DFT results

Compound; Symmetry; Case; Method; Remark; Result; experiment
ZnAl3C3 (zinc aluminum carbide); R3m; (11-20) surface plane, 8.4 Å thick layer; GGA-PBEsol; -; E_surf 1.9 J m⁻²; -
ordered Al0.625In0.375N; Cm; -; GGA-PBE; -; "average distance between In and its 4 nearest neighbours 2.158 angstrom; average distance between Al and its 4 nearest neighbours 1.928 angstrom"; -
NaIn3 intermetallic; Fm-3m; -; GGA-PBE; -; formation energy per atom -0.1 eV/atom; -
PbCdTe2; R-3m; -; MACE-MPA-0 (machine-learned potential); -; "elastic stiffness constant C44 18.11 GPa; VRH Poisson's ratio 0.330; longitudinal acoustic velocity (polycrystalline average) 2.906 km/s; shear sound speed (polycrystalline) 1.463 km/s; θD from elastic constants 154.1 K"; -
NbPt2Al3 intermetallic; Pmc21; -; r²SCAN; -; D(E) averaged from about 0.4 eV below to about 0.4 eV above EF 0.415 states/eV per atom; -
MoGe; P6/mmm; (10-10) surface, 15.6 Å film; GGA-PBE; -; D(E) averaged from about 0.2 eV below to about 0.2 eV above EF 0.643 states/eV per atom; -
Mo; Im-3m; -; GGA-PBE; -; "D(E) averaged from about 0.4 eV below to about 0.4 eV above EF 0.650 states/eV per atom; modulus of rigidity (Hill average) 118.0 GPa; isotropic Young's modulus in the Voigt–Reuss–Hill (VRH) scheme 307.4 GPa; elastic stiffness constant C11 461.3 GPa; elastic stiffness constant C12 159.2 GPa; elastic stiffness constant C44 99.94 GPa"; shear modulus 117 GPa (297 K), Young's modulus 324 GPa (wire), C11 460 GPa (single crystal, 293 K, ultrasonic), C12 176 GPa (bcc), C44 110 GPa (bcc)
VNb2CN2; P-6m2; Mo_V defect, 1 out of 4; r²SCAN; -; "unit-cell parameter a 2.928 angstrom; length of lattice vector c 8.438 angstrom; ⟨d⟩ from the doped site to its 6 NNs 2.142 angstrom; per-atom volume change ΔV/V0 1.042 %"; -
ordered Cd0.5Hg0.5Te; P1; Cu_i^0 defect, pure-element reservoirs, 24-atom supercell; PET-MAD-S 1.6 (machine-learned potential); -; E_form 0.7 eV; -
1T-TaSe2; P-3m1; sheet, 3 layers; PBE+D3(BJ); -; cleavage energy Ecl 0.6 J m⁻²; -
NaSrAs (sodium strontium arsenide); P-62m; Te_As defect (next to 6 Na and 3 Sr), 1 out of 9; GGA-PBEsol; -; "unit-cell parameter a 7.842 angstrom; length of lattice vector c 4.596 angstrom; ⟨d⟩ from the doped site to its 9 NNs 3.188 angstrom; per-atom volume change ΔV/V0 2.566 %"; -
ZrSi5C6; R3; Si_C^0 defect (site 2 of 4), pure-element reservoirs, 24-atom supercell; PET-OMat-S (machine-learned potential); -; E_form 2.8 eV; -
α-SnO; P4/nmm; sheet, 3 layers; optB88-vdW; -; E_vac − E_CBM 3.4 eV; SnO (P4/nmm): electron affinity 3.8 eV (printed film about 4 nm thick, UPS)
Mg5AlIn intermetallic; C2/m; -; DFT-LDA; -; D(E) averaged from about 0.4 eV below to about 0.4 eV above EF 0.350 states/eV per atom; -
Ba3Zn2As4; C2/m; (010) surface, 9.0 Å film; PET-OMat-S+D3(BJ) (machine-learned potential); -; E_surf 0.8 J m⁻²; -
Co2PtCu intermetallic; Pmmm; (110) surface plane, 6.3 Å thick layer; PET-OMat-S (machine-learned potential); -; E_surf 1.7 J m⁻²; -
Cu4OS; P-43m; -; HSE; -; computed energy gap 2.4 eV; -
SnGe3S2Se2; Pm; free-standing 2D crystal, 2-layer; HSE06@PBE; doubtful; E_vac − E_CBM 3.6 eV; -
Sc2InN3 (scandium indium nitride); Immm; -; GGA-PBEsol; doubtful: it includes the strain energy of another functional's geometry; formation energy per atom -1.3 eV/atom; -
GeSi6C6Sn; Cm; V_C^0 defect (site 5 of 6), pure-element reservoirs, 42-atom supercell; GGA-PBE; -; E_form 3.1 eV; -
delta-AuSn; P63/mmc; Bi_Sn defect, 1 out of 16; GGA-PBEsol; -; "unit-cell parameter a 4.353 angstrom; length of lattice vector c 5.541 angstrom; ⟨d⟩ from the doped site to its 6 NNs 2.944 angstrom; per-atom volume change ΔV/V0 0.932 %"; -
HfSSe; -; V_Se^0 defect in a sheet, periodic cell with 36 atoms; SCAN; -; E_vac − EF 4.8 eV; -
Cu6Hg3As4S12; R3; P substituting for S (site 4 of 4), 1 in 12; SevenNet-l3i5+D3(BJ) (machine-learned potential); -; substitution energy E_sub 0.8 eV; -
HfZr2Se6 (hafnium zirconium selenide); R-3; free-standing 2D crystal, 3-layer; HSE06@PBE; -; E_vac − E_VBM 6.0 eV; -
SnSiC2; P3m1; -; GGA-PBE; -; formation energy per atom 0.4 eV/atom; -
ZnCd4S4Te; I-4m2; -; GGA-PBEsol; -; "mass density 5.085 g/cm3; nearest-neighbor distance averaged over all atoms 2.506 angstrom; unit-cell parameter a 4.143 angstrom; length of lattice vector c 29.33 angstrom; average distance between Zn and its 4 nearest neighbours 2.377 angstrom; average distance between Cd and its 4 nearest neighbours 2.585 angstrom"; -
Sn2GeSeTe2; P3m1; -; HSE06@PBE; -; computed energy gap 0.5 eV; -
In3P2As; Imm2; -; HSEsol; -; "computed largest energy gap near the Fermi level 0.954 eV; computed electronic gap between occupied and empty levels 0.954 eV"; -
HfZrN2O; Cm; V_Hf^0 defect (site 1 of 3), pure-element reservoirs, 30-atom supercell; r²SCAN; doubtful; E_form 10.1 eV; -
MgZn2Cd2O5 (magnesium zinc cadmium oxide); Cm; -; HSE; -; computed energy gap 2.0 eV; -
TaNb2P3 (tantalum niobium phosphide); P-6m2; P_Nb^0 defect, periodic cell with 24 atoms; vdW-DF-cx; -; D(E) averaged from about 0.4 eV below to about 0.4 eV above EF 0.374 states/eV per atom; -
Pt2Sn3 intermetallic; P63/mmc; H_i^0 defect, supercell of 30 atoms, under platinum-rich conditions; PET-MAD-S 1.6 (machine-learned potential); -; E_form 0.8 eV; -